GGA-PBEsol predicts that trigonal MoZr2TiN4 (P3m1, No. 156) has a DOS within ~0.2 eV of E_F of 0.659 states/eV per atom, a spin polarization near the Fermi level of 1.64 %, a Hill shear modulus of 141.7 GPa, a modulus of elasticity (Hill average) of 361.9 GPa, an elastic stiffness c11 of 430.0 GPa and an elastic stiffness c12 of 158.3 GPa.